interstitial B solute at the symmetric tilt grain boundary of C11b WSi<sub>2</sub> with boundary plane (112) and tilt axis [1-10], one solute atom per 0.82 nm² by RPBE (remark: not checked against measurements) => E<sub>seg</sub> at the most stable site, relative to a bulk WSi<sub>2</sub> interstitial site (negative = bound) -2.15 eV